Task: estimate the WC result for inverse perovskite La3InO.
Answer: cell volume per atom 25.2 Å^3/atom

Q: What does r²SCAN give for NiCu3In2 in No. 164 ((10-10)-plane biaxial strain: +1.2%) (remark: without LO-TO splitting)?
A: The highest Γ-point phonon frequency is 197 cm-1.